Relaxed structures from a DFT study of these cases:
- a C vacancy with added 3 H near the interface of SiO2 on the polar faces of 4H-SiC
- a C vacancy near the interface of SiO2 on the polar faces of 4H-SiC

They can include metastable forms and reference structures, such as a clean host or a free molecule. Learned potentials proposed many of the starting structures, and made any amorphous part.

A periodic cell (C90H11O63Si120, charge +3), relaxed in r2SCAN:
284
Lattice="11.0972 0 0 -0.4268 11.089 0 -0.8096 0.6209 25.9901" pbc="T T T"
C 4.079 4.628 0.489
C 4.941 1.628 0.622
C 3.19 7.616 0.604
C 10.865 0.099 0.733
C 7.975 1.028 0.704
C 1.9 2.373 0.731
C 7.047 3.881 0.749
C 0.986 5.294 0.701
C 6.176 6.855 0.675
C 8.294 9.013 0.679
C 2.332 10.548 0.728
C 10.026 3.04 0.759
C 9.199 6.058 0.792
C 0.199 8.279 0.778
C 5.318 9.805 0.759
Si 2.77 5.847 1.13
Si 3.64 2.892 1.193
Si 7.051 10.308 1.227
Si 1.472 0.648 1.333
Si 6.61 2.164 1.302
Si 0.617 3.57 1.34
Si 5.755 5.125 1.257
Si 7.869 7.311 1.322
Si 4.895 8.073 1.298
Si 1.913 8.807 1.303
Si 9.997 9.488 1.34
Si 4.047 11.032 1.318
Si 8.753 4.309 1.35
Si -0.209 6.578 1.403
Si 9.649 1.351 1.452
C 3.635 2.891 3.136
C 2.767 5.838 3.104
C 1.483 0.655 3.23
C 6.615 2.142 3.204
C 0.633 3.602 3.236
C 8.751 4.353 3.234
C 5.747 5.107 3.171
C 7.891 7.31 3.219
C 4.896 8.06 3.196
C 1.921 8.792 3.207
C 10.014 9.51 3.237
C 7.052 10.299 3.165
C 4.052 11.023 3.211
C 9.619 1.375 3.298
C -0.204 6.566 3.27
Si 6.191 0.417 3.809
Si 3.201 1.166 3.795
Si 8.325 2.627 3.835
Si 5.332 3.383 3.784
Si 2.356 4.123 3.768
Si 10.457 4.841 3.846
Si 7.453 5.587 3.823
Si 4.465 6.332 3.791
Si 1.514 7.062 3.82
Si 6.607 8.562 3.805
Si 3.622 9.291 3.821
Si 0.632 10.009 3.832
Si 0.225 1.885 3.867
Si 9.596 7.795 3.859
Si 8.741 10.74 3.861
C 6.19 0.41 5.719
C 3.201 1.159 5.718
C 8.337 2.632 5.725
C 5.344 3.379 5.703
C 2.358 4.123 5.702
C 10.452 4.854 5.744
C 7.456 5.588 5.737
C 4.47 6.334 5.721
C 1.511 7.062 5.74
C 6.604 8.558 5.726
C 3.621 9.285 5.732
C 0.633 10.003 5.748
C 0.22 1.887 5.764
C 9.598 7.798 5.761
C 8.74 10.748 5.763
Si 1.493 0.634 6.308
Si 9.597 1.388 6.347
Si 6.635 2.138 6.287
Si 3.644 2.893 6.271
Si 0.641 3.635 6.297
Si 8.744 4.358 6.341
Si 5.745 5.107 6.336
Si 7.877 7.321 6.344
Si 4.901 8.059 6.348
Si 4.056 11.002 6.315
Si 2.782 5.837 6.361
Si -0.201 6.577 6.351
Si 1.926 8.783 6.363
Si 10.018 9.52 6.374
Si 7.029 10.271 6.363
C 9.599 1.391 8.248
C 6.648 2.142 8.166
C 3.645 2.874 8.228
C 0.649 3.63 8.224
C 8.756 4.357 8.246
C -0.196 6.575 8.248
C 7.87 7.329 8.239
C 4.05 11 8.234
C 1.486 0.628 8.258
C 5.734 5.099 8.254
C 2.777 5.824 8.295
C 4.896 8.061 8.272
C 1.923 8.792 8.282
C 10.021 9.53 8.28
C 7.024 10.282 8.286
Si 1.913 2.362 8.504
Si 4.966 1.632 8.704
Si 10.048 3.101 8.845
Si 7.018 3.858 8.802
Si 9.175 6.12 8.821
Si 7.894 0.922 8.874
Si 4.047 4.589 8.923
Si 1.068 5.35 8.913
Si 6.172 6.83 8.886
Si 3.201 7.556 8.917
Si 0.208 8.299 8.896
Si 8.302 9.043 8.898
Si 5.318 9.785 8.901
Si 2.364 10.511 8.889
Si -0.668 11.255 8.896
H 2.24 2.847 10.136
H 5.232 1.648 10.183
C 10.06 3.107 10.725
C 6.98 3.858 10.683
C 9.162 6.136 10.682
C 7.881 0.932 10.822
C 1.047 5.343 10.843
C 6.157 6.835 10.8
C 3.193 7.556 10.844
C 0.19 8.306 10.8
C 8.285 9.058 10.806
C 5.293 9.838 10.84
C 2.328 10.549 10.806
C -0.659 11.279 10.804
C 4.042 4.537 10.879
C 1.9 2.451 11.11
Si 8.758 4.386 11.118
Si 5.764 5.099 11.432
Si -0.263 6.577 11.423
Si 7.877 7.311 11.41
Si 10.005 9.545 11.419
Si 1.456 0.658 11.468
Si 9.625 1.437 11.484
Si 2.748 5.836 11.508
Si 4.89 8.049 11.504
Si 1.879 8.773 11.454
Si 7.022 10.286 11.475
Si 6.897 2.272 11.566
Si 0.544 3.683 11.57
Si 3.934 10.804 11.642
H 4.339 1.671 11.652
Si 3.515 2.998 11.846
C 8.726 4.344 12.848
C 1.472 0.687 13.317
C 5.803 5.085 13.305
C -0.3 6.548 13.327
C 7.889 7.279 13.303
C 1.865 8.806 13.326
C 10.006 9.57 13.285
C 6.582 2.179 13.4
C 2.764 5.862 13.415
C 4.907 8.059 13.44
C 7.013 10.286 13.352
C 9.578 1.459 13.463
C 0.53 3.651 13.494
C 4.001 10.97 13.481
C 3.557 2.965 13.708
Si 7.62 5.455 13.829
Si 8.374 2.9 13.943
Si 10.171 4.823 13.912
Si 9.58 7.83 13.886
Si 0.595 10.047 13.943
Si 6.171 0.413 14.016
Si 4.543 6.305 13.981
Si 1.399 7.085 13.951
Si 6.656 8.528 14.006
Si 8.723 10.777 13.974
Si 3.138 1.139 14.088
Si 0.215 1.884 14.064
Si 5.358 3.451 14.083
Si 3.533 9.18 14.117
Si 2.187 4.245 14.193
C 8.688 4.441 15.185
H 1.244 7.173 15.397
O 9.521 7.959 15.508
O 6.047 0.483 15.61
O 4.793 6.171 15.594
O 6.979 8.573 15.625
O 0.621 10.209 15.58
O 8.72 10.524 15.594
O 2.941 0.955 15.691
O 0.441 1.672 15.701
O 5.614 3.673 15.68
O 3.296 8.923 15.705
O 1.859 4.556 15.761
Si 8.475 9.017 16.191
Si 1.49 0.523 16.316
H 8.652 4.468 16.272
Si 5.185 4.947 16.61
Si 6.234 0.762 17.198
Si 2.359 5.157 17.203
O 2.423 6.768 17.163
Si 3.072 8.255 17.201
O 7.479 1.779 17.315
H 10.478 1.933 17.251
O 3.84 4.548 17.398
O 6.237 5.352 17.744
O 8.748 8.968 17.746
O 4.903 1.477 17.783
O 4.553 8.176 17.808
O 6.083 10.398 17.864
O 1.179 11.512 17.901
O 10.026 1.565 18.018
O 2.097 9.144 18.119
Si 8.599 2.175 18.425
O 1.484 4.593 18.423
O 8.692 3.8 18.519
O 8.939 6.494 18.719
Si 5.576 9.076 18.673
Si 8.383 7.994 18.993
Si 1.46 10.336 19.022
O 6.771 8.077 19.084
Si 4.561 2.227 19.193
O 2.995 2.602 19.295
O 5.487 3.505 19.441
Si 5.883 5.064 19.352
Si 8.709 5.09 19.513
Si 1.887 3.684 19.729
O 0.038 10.001 19.678
O 8.126 1.459 19.793
H 4.824 5.942 19.84
O 4.817 9.575 19.985
O 7.247 5.242 20.198
O 2.481 10.691 20.239
O 4.966 1.17 20.332
O 0.54 2.965 20.258
O 9.029 8.594 20.327
O 9.836 4.872 20.636
Si 4.044 10.776 20.716
O 2.453 4.633 20.937
Si 10.073 9.703 20.861
Si 8.654 1.181 21.295
Si -0.516 3.605 21.327
O 9.248 11.01 21.328
O 9.49 2.502 21.737
O 1.06 6.71 21.753
O -0.23 9.047 22.107
O 7.346 0.931 22.227
Si 1.647 5.262 22.203
O 4.523 10.653 22.254
O 0.399 4.239 22.529
Si 0.198 7.645 22.756
Si 5.629 11.516 23.083
O 9.968 6.799 23.187
O 2.524 5.543 23.534
O 5.235 1.57 23.841
O 8.834 4.46 24.083
O 1.141 7.915 24.055
O 4.096 3.699 24.197
O 3.953 8.168 24.247
O 2.622 1.579 24.344
O 9.789 2.028 24.296
O 5.103 5.975 24.299
O 6.698 8.234 24.251
O 2.414 10.108 24.311
O 8.722 10.364 24.308
O 6.169 10.646 24.323
O 0.012 11.218 24.306
Si 9.598 5.874 24.446
Si 3.692 5.177 24.588
Si 4.072 2.205 24.723
Si 2.458 8.552 24.736
Si 5.341 7.503 24.787
Si 7.334 9.655 24.809
Si 9.647 11.615 24.85
Si 1.513 11.306 24.866
Si 8.812 3.115 25.011
O 7.465 2.127 25.302
O -0.086 5.648 25.268
O 8.568 6.769 25.339
H 1.009 3.006 25.625
H 6.269 4.495 25.643
H -0.631 8.851 25.673
H 4.475 10.431 25.656

A periodic cell (C90H11O63Si120, charge +2, net moment 1 μB), relaxed in r2SCAN:
284
Lattice="11.0972 0 0 -0.4268 11.089 0 -0.8096 0.6209 25.9901" pbc="T T T"
C 4.063 4.634 0.489
C 4.933 1.634 0.627
C 3.181 7.625 0.603
C 10.859 0.106 0.739
C 7.97 1.037 0.704
C 1.89 2.382 0.736
C 0.966 5.287 0.689
C 6.174 6.858 0.677
C 8.29 9.022 0.681
C 2.324 10.56 0.732
C 10.015 3.042 0.759
C 7.035 3.883 0.751
C 9.201 6.049 0.773
C 0.195 8.286 0.778
C 5.311 9.813 0.758
Si 3.628 2.9 1.214
Si 2.764 5.866 1.153
Si 7.037 10.319 1.244
Si 6.594 2.17 1.322
Si 5.742 5.131 1.274
Si 7.856 7.334 1.34
Si 4.887 8.086 1.31
Si 1.907 8.824 1.32
Si 4.037 11.043 1.336
Si 1.463 0.659 1.355
Si 0.599 3.568 1.367
Si 8.738 4.304 1.369
Si -0.216 6.604 1.43
Si 9.989 9.502 1.361
Si 9.639 1.357 1.474
C 3.624 2.898 3.141
C 2.753 5.845 3.103
C 1.475 0.667 3.237
C 6.606 2.145 3.209
C 0.62 3.607 3.241
C 8.743 4.355 3.24
C 5.737 5.109 3.173
C 7.889 7.312 3.218
C 4.89 8.064 3.193
C 1.91 8.803 3.208
C 10.012 9.518 3.243
C 7.047 10.305 3.166
C 4.043 11.029 3.216
C 9.613 1.383 3.31
C -0.215 6.568 3.272
Si 6.181 0.423 3.832
Si 3.19 1.176 3.829
Si 5.317 3.385 3.814
Si 2.341 4.129 3.794
Si 7.443 5.589 3.843
Si 4.456 6.337 3.806
Si 1.506 7.077 3.839
Si 6.598 8.57 3.821
Si 3.613 9.298 3.837
Si 0.219 1.892 3.906
Si 8.31 2.629 3.866
Si 10.448 4.84 3.88
Si 9.588 7.809 3.883
Si 0.629 10.029 3.867
Si 8.734 10.749 3.884
C 6.184 0.409 5.722
C 3.194 1.17 5.731
C 8.317 2.631 5.744
C 5.324 3.378 5.713
C 2.338 4.136 5.698
C 7.45 5.592 5.737
C 4.461 6.335 5.713
C 1.497 7.076 5.736
C 6.599 8.56 5.722
C 3.614 9.283 5.723
C 0.212 1.896 5.785
C 10.447 4.85 5.762
C 9.593 7.808 5.763
C 0.633 10.032 5.765
C 8.735 10.753 5.767
Si 6.61 2.135 6.327
Si 3.607 2.909 6.327
Si 4.045 10.999 6.33
Si 1.497 0.67 6.396
Si 9.592 1.393 6.379
Si 0.647 3.629 6.374
Si 8.735 4.357 6.369
Si 5.738 5.103 6.351
Si 2.766 5.845 6.369
Si -0.209 6.578 6.37
Si 7.874 7.324 6.36
Si 4.893 8.056 6.357
Si 1.917 8.798 6.381
Si 10.023 9.533 6.395
Si 7.027 10.274 6.384
C 6.607 2.124 8.206
C 3.603 2.917 8.208
C 5.734 5.103 8.245
C -0.207 6.586 8.248
C 7.872 7.331 8.238
C 4.047 10.983 8.209
C 1.501 0.678 8.297
C 9.588 1.391 8.259
C 0.655 3.631 8.261
C 8.733 4.351 8.255
C 2.761 5.848 8.27
C 4.896 8.053 8.256
C 1.92 8.805 8.279
C 10.025 9.541 8.281
C 7.026 10.277 8.284
Si 4.871 1.645 8.69
Si 6.99 3.84 8.837
Si 9.169 6.111 8.833
Si 7.88 0.916 8.908
Si 1.938 2.414 8.919
Si 10.051 3.105 8.855
Si 4.032 4.617 8.909
Si 1.058 5.353 8.913
Si 6.176 6.823 8.89
Si 3.196 7.569 8.915
Si 0.211 8.307 8.904
Si 8.313 9.045 8.907
Si 5.322 9.77 8.905
Si 2.363 10.532 8.906
Si -0.645 11.271 8.914
H 4.725 1.625 10.128
C 10.068 3.092 10.722
C 6.953 3.796 10.706
C 9.165 6.11 10.684
C 7.884 0.914 10.835
C 1.971 2.43 10.849
C 4.017 4.69 10.829
C 1.052 5.358 10.827
C 6.189 6.803 10.792
C 3.199 7.593 10.827
C 0.216 8.312 10.797
C 8.323 9.041 10.805
C 5.352 9.709 10.82
C 2.404 10.572 10.815
C -0.63 11.283 10.811
Si 8.739 4.344 11.123
Si 1.518 0.698 11.439
Si 5.767 5.088 11.416
Si -0.254 6.572 11.414
Si 7.895 7.295 11.406
Si 1.916 8.816 11.442
Si 10.036 9.55 11.416
H 5.46 0.94 11.491
Si 9.619 1.426 11.48
Si 0.613 3.643 11.482
Si 2.744 5.896 11.477
Si 4.921 8.011 11.482
Si 7.046 10.254 11.461
Si 6.729 2.167 11.604
H 4.881 2.486 11.552
Si 4.092 10.798 11.616
Si 3.524 3.116 11.673
C 8.728 4.329 12.848
C 1.489 0.689 13.289
C 5.809 5.074 13.297
C -0.288 6.543 13.314
C 7.903 7.269 13.301
C 1.881 8.808 13.314
C 10.024 9.565 13.284
C 7.025 10.274 13.347
C 0.559 3.638 13.43
C 2.77 5.874 13.39
C 4.92 8.046 13.428
C 9.592 1.454 13.456
C 6.629 2.17 13.482
C 4.019 10.95 13.489
C 3.545 2.971 13.592
Si 7.634 5.441 13.826
Si 10.193 4.807 13.871
Si 1.411 7.089 13.93
Si 9.595 7.823 13.876
Si 0.62 10.055 13.917
Si 6.181 0.401 14.037
Si 3.157 1.153 14.019
Si 0.233 1.883 14.023
Si 8.38 2.888 13.95
Si 5.346 3.43 14.045
Si 4.545 6.298 13.962
Si 6.664 8.518 13.992
Si 8.737 10.775 13.961
Si 2.205 4.233 14.13
Si 3.548 9.188 14.1
C 8.734 4.43 15.178
H 1.249 7.176 15.376
O 9.535 7.953 15.504
O 6.06 0.395 15.64
O 2.963 1.018 15.643
O 4.774 6.164 15.587
O 6.986 8.562 15.62
O 0.666 10.226 15.559
O 8.731 10.519 15.588
O 0.443 1.677 15.676
O 5.543 3.649 15.661
O 1.896 4.539 15.719
O 3.309 8.907 15.697
Si 8.481 9.009 16.169
Si 1.527 0.552 16.267
H 8.723 4.478 16.264
Si 5.164 4.932 16.584
H 10.423 1.815 17.147
Si 6.228 0.736 17.203
Si 2.355 5.144 17.165
O 2.411 6.757 17.163
Si 3.069 8.241 17.177
O 7.458 1.774 17.323
O 3.837 4.557 17.422
O 6.237 5.319 17.716
O 8.738 8.962 17.733
O 4.891 1.457 17.78
O 4.541 8.169 17.821
O 1.639 0.433 17.862
O 6.082 10.398 17.924
O 10.021 1.551 17.985
O 2.092 9.13 18.106
Si 8.601 2.166 18.401
O 1.473 4.572 18.389
O 8.701 3.789 18.518
O 8.94 6.488 18.717
Si 5.568 9.057 18.686
Si 8.38 7.989 18.975
Si 1.466 10.344 18.979
O 6.769 8.061 19.096
Si 4.556 2.214 19.181
O 2.99 2.591 19.306
Si 5.874 5.049 19.317
O 5.481 3.489 19.443
Si 8.698 5.082 19.5
Si 1.877 3.68 19.697
O 0.042 10.031 19.657
O 8.144 1.464 19.788
H 4.82 5.931 19.809
O 4.815 9.54 20.016
O 0.529 2.968 20.249
O 7.233 5.231 20.177
O 2.481 10.689 20.213
O 4.97 1.157 20.324
O 9.04 8.593 20.306
O 9.812 4.869 20.643
Si 4.038 10.764 20.701
Si 10.078 9.711 20.829
O 2.434 4.634 20.916
Si 8.656 1.179 21.287
Si -0.526 3.603 21.315
O 9.244 11.003 21.329
O 1.056 6.71 21.747
O 9.495 2.493 21.75
O -0.226 9.053 22.084
O 7.342 0.932 22.223
Si 1.639 5.256 22.185
O 4.502 10.663 22.253
O 0.386 4.243 22.523
Si 0.199 7.657 22.739
Si 5.618 11.518 23.069
O 9.963 6.813 23.181
O 2.513 5.532 23.525
O 5.233 1.569 23.849
O 1.139 7.925 24.043
O 8.826 4.463 24.086
O 4.104 3.704 24.205
O 2.617 1.591 24.349
O 9.778 2.031 24.305
O 5.089 5.984 24.299
O 3.95 8.182 24.252
O 6.704 8.229 24.266
O 2.406 10.12 24.318
O 8.718 10.368 24.315
O 6.16 10.64 24.308
O 0.007 11.226 24.312
Si 9.589 5.877 24.425
Si 3.68 5.181 24.586
Si 4.071 2.209 24.729
Si 2.451 8.562 24.735
Si 5.334 7.509 24.79
Si 7.326 9.665 24.81
Si 1.507 11.318 24.873
Si 9.642 11.619 24.858
Si 8.802 3.115 25.018
O 7.453 2.13 25.307
O -0.105 5.703 25.277
O 8.571 6.769 25.349
H 0.996 3.016 25.63
H 6.259 4.493 25.646
H -0.638 8.855 25.674
H 4.47 10.443 25.655

A periodic cell (C90H11O63Si120, charge +2, net moment 1 μB), relaxed in r2SCAN:
284
Lattice="11.0972 0 0 -0.4268 11.089 0 -0.8096 0.6209 25.9901" pbc="T T T"
C 4.063 4.637 0.488
C 4.934 1.637 0.628
C 3.181 7.628 0.605
C 10.86 0.109 0.738
C 7.97 1.041 0.704
C 1.89 2.385 0.736
C 0.966 5.289 0.69
C 6.174 6.862 0.677
C 8.29 9.026 0.681
C 2.325 10.563 0.733
C 10.017 3.045 0.759
C 7.035 3.887 0.751
C 9.201 6.053 0.771
C 0.195 8.29 0.779
C 5.311 9.817 0.759
Si 3.629 2.903 1.214
Si 2.765 5.868 1.155
Si 7.037 10.324 1.246
Si 6.594 2.174 1.323
Si 5.742 5.135 1.275
Si 7.856 7.339 1.341
Si 4.887 8.09 1.312
Si 1.907 8.828 1.322
Si 4.037 11.046 1.338
Si 1.464 0.662 1.356
Si 0.6 3.57 1.368
Si 8.739 4.309 1.367
Si -0.216 6.609 1.43
Si 9.989 9.507 1.362
Si 9.64 1.36 1.473
C 3.626 2.9 3.141
C 2.755 5.846 3.106
C 1.475 0.669 3.238
C 6.607 2.15 3.209
C 0.624 3.609 3.242
C 8.745 4.361 3.236
C 5.737 5.114 3.174
C 7.889 7.318 3.218
C 4.89 8.069 3.195
C 1.911 8.806 3.21
C 10.01 9.522 3.244
C 7.046 10.31 3.168
C 4.043 11.034 3.218
C 9.614 1.385 3.307
C -0.214 6.573 3.27
Si 6.179 0.428 3.834
Si 3.19 1.18 3.831
Si 5.317 3.391 3.815
Si 2.346 4.129 3.8
Si 7.445 5.595 3.842
Si 4.457 6.343 3.809
Si 1.508 7.078 3.84
Si 6.597 8.576 3.824
Si 3.613 9.303 3.839
Si 0.219 1.895 3.906
Si 8.315 2.635 3.859
Si 10.452 4.844 3.877
Si 9.588 7.812 3.883
Si 0.628 10.031 3.868
Si 8.733 10.754 3.885
C 6.179 0.419 5.725
C 3.19 1.173 5.733
C 8.326 2.641 5.731
C 5.325 3.386 5.713
C 2.349 4.131 5.71
C 7.452 5.599 5.735
C 4.463 6.344 5.717
C 1.501 7.072 5.735
C 6.597 8.569 5.727
C 3.611 9.289 5.727
C 0.212 1.898 5.784
C 10.456 4.853 5.756
C 9.593 7.81 5.764
C 0.629 10.031 5.765
C 8.731 10.758 5.77
Si 6.621 2.151 6.314
Si 3.618 2.9 6.343
Si 4.037 11.007 6.335
Si 1.492 0.669 6.395
Si 9.59 1.4 6.377
Si 0.652 3.629 6.374
Si 8.744 4.366 6.36
Si 5.74 5.112 6.351
Si 2.772 5.843 6.374
Si -0.206 6.579 6.367
Si 7.873 7.331 6.361
Si 4.891 8.067 6.363
Si 1.913 8.794 6.379
Si 10.018 9.536 6.397
Si 7.021 10.284 6.388
C 6.631 2.155 8.176
C 3.625 2.892 8.247
C 8.751 4.367 8.24
C 5.738 5.118 8.244
C -0.203 6.584 8.245
C 7.867 7.343 8.24
C 4.025 10.994 8.216
C 1.488 0.673 8.295
C 9.583 1.401 8.258
C 0.664 3.627 8.259
C 2.771 5.838 8.277
C 4.889 8.071 8.267
C 1.91 8.792 8.272
C 10.013 9.543 8.284
C 7.011 10.296 8.291
Si 4.93 1.635 8.7
Si 7.016 3.871 8.822
Si 9.172 6.125 8.83
Si 7.871 0.942 8.906
Si 1.938 2.4 8.922
Si 10.056 3.114 8.852
Si 4.048 4.603 8.915
Si 1.063 5.348 8.914
Si 6.169 6.843 8.892
Si 3.192 7.564 8.918
Si 0.198 8.303 8.904
Si 8.295 9.061 8.91
Si 5.298 9.799 8.916
Si 2.332 10.514 8.906
Si -0.662 11.274 8.912
H 5.115 1.519 10.14
C 10.073 3.106 10.72
C 7.034 3.912 10.683
C 9.169 6.146 10.683
C 7.825 0.973 10.841
C 1.959 2.401 10.842
C 4.052 4.601 10.834
C 1.058 5.346 10.829
C 6.162 6.859 10.795
C 3.188 7.563 10.832
C 0.171 8.291 10.797
C 8.274 9.078 10.808
C 5.269 9.839 10.841
C 2.268 10.469 10.803
C -0.685 11.289 10.808
Si 8.775 4.394 11.125
Si 1.462 0.668 11.431
Si 5.784 5.123 11.412
Si -0.257 6.568 11.416
Si 7.881 7.323 11.407
Si 1.86 8.762 11.441
Si 10 9.552 11.415
H 4.126 1.255 11.491
Si 9.588 1.449 11.48
H 5.209 2.515 11.521
Si 0.623 3.63 11.48
Si 2.762 5.847 11.48
Si 4.887 8.07 11.491
Si 6.993 10.314 11.469
Si 6.765 2.33 11.597
Si 3.88 10.84 11.625
Si 3.559 2.984 11.656
C 8.751 4.335 12.853
C 1.488 0.675 13.286
C 5.826 5.079 13.295
C -0.282 6.538 13.317
C 7.904 7.277 13.3
C 1.874 8.786 13.32
C 10.016 9.564 13.282
C 0.577 3.627 13.429
C 2.787 5.853 13.386
C 4.918 8.049 13.431
C 7.019 10.285 13.351
C 9.596 1.457 13.454
C 6.664 2.186 13.487
C 4.008 10.93 13.502
C 3.589 2.927 13.557
Si 7.652 5.447 13.826
Si 10.211 4.805 13.879
Si 1.418 7.068 13.933
Si 9.598 7.822 13.876
Si 0.616 10.042 13.917
Si 6.177 0.412 14.022
Si 3.16 1.131 14.028
Si 0.237 1.873 14.02
Si 8.399 2.892 13.962
Si 5.373 3.428 14.042
Si 4.558 6.295 13.959
Si 6.664 8.526 13.992
Si 8.733 10.78 13.96
Si 2.236 4.208 14.109
Si 3.546 9.177 14.108
C 8.753 4.436 15.185
H 1.261 7.128 15.38
O 9.537 7.955 15.504
O 6.042 0.423 15.627
O 2.947 1.025 15.649
O 4.783 6.166 15.586
O 6.987 8.568 15.619
O 0.663 10.216 15.559
O 8.731 10.523 15.587
O 0.431 1.665 15.675
O 5.539 3.652 15.659
O 1.954 4.495 15.707
O 3.299 8.893 15.704
Si 8.484 9.013 16.167
Si 1.516 0.544 16.27
H 8.739 4.489 16.271
Si 5.175 4.936 16.585
H 10.415 1.811 17.141
Si 6.221 0.74 17.192
Si 2.371 5.125 17.158
O 2.408 6.738 17.158
Si 3.06 8.226 17.182
O 7.456 1.772 17.322
O 3.858 4.564 17.439
O 6.253 5.318 17.715
O 8.743 8.965 17.732
O 4.889 1.458 17.782
O 4.532 8.158 17.828
O 6.071 10.393 17.899
O 1.207 11.51 17.864
O 10.02 1.552 17.984
O 2.08 9.112 18.11
Si 8.599 2.164 18.401
O 1.475 4.55 18.369
O 8.702 3.787 18.52
O 8.943 6.489 18.715
Si 5.566 9.056 18.675
Si 8.382 7.991 18.971
Si 1.464 10.333 18.98
O 6.77 8.062 19.083
Si 4.56 2.215 19.184
O 2.994 2.587 19.31
Si 5.88 5.048 19.316
O 5.488 3.488 19.445
Si 8.701 5.083 19.498
Si 1.875 3.675 19.691
O 0.041 10.028 19.663
O 8.142 1.461 19.787
H 4.826 5.931 19.806
O 4.827 9.546 20.01
O 0.529 2.964 20.246
O 7.238 5.232 20.179
O 2.486 10.68 20.208
O 4.971 1.157 20.327
O 9.036 8.594 20.306
O 9.818 4.87 20.639
Si 4.042 10.763 20.698
Si 10.075 9.71 20.832
O 2.429 4.639 20.903
Si 8.654 1.179 21.286
Si -0.525 3.603 21.312
O 9.242 11.004 21.331
O 9.493 2.495 21.747
O 1.057 6.713 21.746
O -0.23 9.054 22.088
O 7.341 0.934 22.224
Si 1.639 5.258 22.178
O 4.503 10.659 22.251
O 0.389 4.242 22.52
Si 0.2 7.658 22.739
Si 5.617 11.518 23.067
O 9.965 6.811 23.18
O 2.517 5.53 23.518
O 5.23 1.568 23.847
O 1.141 7.925 24.043
O 8.825 4.466 24.087
O 4.107 3.706 24.207
O 9.777 2.034 24.305
O 5.09 5.987 24.298
O 3.949 8.184 24.253
O 6.704 8.232 24.267
O 2.405 10.122 24.319
O 8.718 10.371 24.315
O 6.16 10.642 24.308
O 0.007 11.229 24.311
O 2.616 1.594 24.35
Si 9.59 5.879 24.424
Si 3.681 5.183 24.583
Si 4.071 2.211 24.729
Si 2.451 8.564 24.737
Si 5.333 7.513 24.791
Si 7.326 9.668 24.811
Si 1.507 11.321 24.874
Si 9.642 11.621 24.857
Si 8.802 3.118 25.018
O 7.452 2.135 25.307
O -0.105 5.707 25.278
O 8.574 6.776 25.347
H 0.997 3.018 25.63
H 6.256 4.496 25.646
H -0.637 8.861 25.674
H 4.469 10.446 25.657
